CH3C(CH)NCHCHNC(CH3)CH3* dissociation to CH3C(CH)NCHCHNC(CH2)CH3* + H* on the NiAl(110) surface exposing both Al and Ni
functional: harmonic transition-state theory on rev-vdW-DF2
remark: this method missed its lab check on barriers
log10 of the forward rate coefficient in s⁻¹ at 200 °C: 4.7
log10 of the forward rate coefficient in s⁻¹ at 300 °C: 6.1
log10 of the forward rate coefficient in s⁻¹ at 400 °C: 7.0
log10 of the reverse reaction rate per site in s⁻¹ at unit coverages and 300 °C: 6.8

elementary step CH3CH2C(O)CHCHCHCH* + O* → CH3CH2C(O)CCHCHCH* + OH* on Co(0001)
functional: harmonic transition-state theory on rev-vdW-DF2
remark: this method missed its lab check on barriers
log10 of the forward rate coefficient in s⁻¹ per surface site at 200 °C, for unit coverages of the reactants: -0.6
log10 of the forward rate coefficient in s⁻¹ per surface site at 300 °C, for unit coverages of the reactants: 1.8
log10 of the forward rate coefficient in s⁻¹ per surface site at 400 °C, for unit coverages of the reactants: 3.6
log10 of the reverse reaction rate per site in s⁻¹ at unit coverages and 300 °C: 2.7

dissociation of SiH2N(C(CH3)(NCH3))(CH3)* into SiHN(C(CH3)(NCH3))(CH3)* and H* on Co/Si-terminated CoSi(100)
functional: harmonic transition-state theory on r²SCAN+rVV10//rev-vdW-DF2
remark: the same calculation in rev-vdW-DF2 missed its lab check on barriers; the slab's lower magnetic state isn't used
log10 of the forward rate coefficient in s⁻¹ at 200 °C: 10.9
log10 of the forward rate coefficient in s⁻¹ at 300 °C: 11.4
log10 of the forward rate coefficient in s⁻¹ at 400 °C: 11.7
log10 of the reverse reaction rate per site in s⁻¹ at unit coverages and 300 °C: 13.1

decomposition of surface-bound CH2CNC to surface-bound CHCNC and hydrogen adatom on Ru(10-15)
functional: harmonic transition-state theory on RPBE//rev-vdW-DF2
log10 of the forward rate coefficient in s⁻¹ at 200 °C: 3.8
log10 of the forward rate coefficient in s⁻¹ at 300 °C: 5.5
log10 of the forward rate coefficient in s⁻¹ at 400 °C: 6.7
log10 of the reverse reaction rate per site in s⁻¹ at unit coverages and 300 °C: 6.8